Simulation summary

According to PBEsol, TiPd₆Ge₆ in P6/mmm has a magnetization M of 0.07 μ_B/atom.
According to TM, Cr₃Ga₂ in P4/mbm (remark: not the ground state) has a magnetization M of 0.49 μ_B/atom.